Calculated properties

Within r²SCAN, a Zn atom (bonded to 3 O; to 4 O without the defect; 2.71 Å from the defect) at an O vacancy (charge 0; the missing O was bonded to 1 In and 3 Zn; nearest metals Zn at 1.7 Å, In at 2.4 Å, Zn at 2.4 Å, Zn at 2.7 Å and Zn at 3.0 Å) in a-In-Zn-O (cation ratio In:Zn = 1:2) (remark: such values missed their lab check; a learned potential made the glass) is found to have a ⁶⁷Zn NQCC (C_Q) of 54.4 MHz and an asymmetry η_Q of the quadrupole coupling tensor of 0.15.